Simulation summary

surface of dried amorphous SiO2, with exposed Si atoms under strain and 1.4 free OH per square nanometre, surface O atom (bonded to Si, and to Ta of the adsorbate; 0.9 Å below the adsorbate-free surface's top heavy atom) beside intact adsorbed TaCl5, θ = 0.69 nm⁻² | r2SCAN ΔSCF on r2SCAN+rVV10 geometries (remark: its lab check passed, but had no case like this; one small patch, and a learned potential made the glass; the surface is metastable, as it has a lower form; at best metastable, as a reacted form is lower; a bond of the surface opens) | core-level O 1s binding energy (from the vacuum level of the adsorbate-free surface, calibrated to one measured line): 536.00 eV | core-level O 1s binding-energy shift (relative to the substrate's own line): -2.17 eV | initial-state part of the O 1s shift (relative to the substrate's own line): -1.23 eV | final-state (screening) part of the O 1s shift (relative to the substrate's own line): -0.94 eV
a-Al2O3 (7.2 OH/nm²), surface O atom (bonded to 3 Al; accepting an H bond from O; 2.9 Å below the adsorbate-free surface's top heavy atom) beside reacted PCl3 (split into Cl2P (on O) and HCl (with H from the slab, with no bond to the surface)), θ = 0.90 nm⁻² | r2SCAN ΔSCF on r2SCAN+rVV10 geometries (remark: its lab check passed, but had no case like this; one small patch, and a learned potential made the glass; the surface is metastable, as it has a lower form; other products may be lower) | core-level O 1s binding energy (from the vacuum level of the adsorbate-free surface, calibrated to one measured line): 535.94 eV | core-level O 1s binding-energy shift (relative to the substrate's own line): -0.09 eV | initial-state part of the O 1s shift (relative to the substrate's own line): -0.14 eV | final-state (screening) part of the O 1s shift (relative to the substrate's own line): 0.05 eV
a-InGaZnO4 (6.9 OH/nm²), surface O atom (bonded to 2 Zn, and to Ti of the adsorbate; 0.3 Å below the adsorbate-free surface's top heavy atom) beside intact adsorbed TiCl4, θ = 0.86 nm⁻² | PBEsol ΔSCF on r2SCAN+rVV10 geometries (remark: its lab check passed, but had no case like this; one small patch, and a learned potential made the glass; the surface is metastable, as it has a lower form; a bond of the surface opens) | core-level O 1s binding energy (from the vacuum level of the adsorbate-free surface, calibrated to one measured line): 535.85 eV | core-level O 1s binding-energy shift (relative to the substrate's own line): 1.21 eV
hydroxylated monoclinic HfO2 (-111) facet with 2.3 terminal OH and 2.3 μ-OH groups per nm², surface O atom (bonded to 2 Hf, and to C of the adsorbate; 0.6 Å below the adsorbate-free surface's top heavy atom) beside intact adsorbed CoCp(CO)2, θ = 0.76 nm⁻² | PBEsol ΔSCF on r2SCAN+rVV10 geometries (remark: its lab check passed, but had no case like this; a bond of the surface opens; less sure, as electrons probably drifted into a level that the hole pulls down) | core-level O 1s binding energy (from the vacuum level of the adsorbate-free surface, calibrated to one measured line): 536.76 eV | core-level O 1s binding-energy shift (relative to the substrate's own line): 1.42 eV